crystal & case & method & remark & stable charge with the Fermi level at the VBM of Al0.25Ga0.75N [e] & stable charge with the Fermi level at the CBM of Al0.25Ga0.75N [e] \\
\hline
nitrogen vacancy near the Al$_2$O$_3$/Al$_{0.25}$Ga$_{0.75}$N(0001) interface & 3.5 Å inside Al$_{0.25}$Ga$_{0.75}$N from its N-polar (000-1) interface with Al$_2$O$_3$ (interface 2), bonded to 4 Ga & HISS & one site in one model; shallow levels aren't counted & 3 & -1 \\